First-principles data

[DD-PBE0 on HSE06 geometries] monoclinic gallium oxide, Si substitutional on Ga paired with a C substitutional on O (Si_Ga–C_O), charge 0, spin 1/2, on the Ga site with 4 O at a mean 1.84 Å and the O site with 3 Ga at a mean 1.87 Å, about C1 symmetry, nucleus: O with 1 Si at 1.68 Å and 2 Ga at 2.05 to 2.15 Å, 2.81 Å from the atom with the most spin: isotropic ¹⁷O hyperfine coupling a = -7.71 MHz, axial ¹⁷O hyperfine coupling b (A∥ = a + 2b) = -2.50 MHz, quadrupole coupling eQVzz/h of ¹⁷O = -3.21 MHz, net spin on the atom (in its Voronoi cell) = 0.014 electrons
[DD-PBE0 on HSE06 geometries] monoclinic zirconia, F substitutional on O paired with a Cl substitutional on O (F_O–Cl_O), charge +1, spin 1/2, on the O site with 3 Zr at a mean 2.09 Å and the O site with 3 Zr at a mean 2.09 Å, about C1 symmetry, nucleus: O with 4 Zr at 2.14 to 2.27 Å, 2.17 Å from the atom with the most spin: isotropic ¹⁷O hyperfine coupling a = 2.53 MHz, axial ¹⁷O hyperfine coupling b (A∥ = a + 2b) = -3.18 MHz, quadrupole coupling eQVzz/h of ¹⁷O = -0.80 MHz, net spin on the atom (in its Voronoi cell) = 0.035 electrons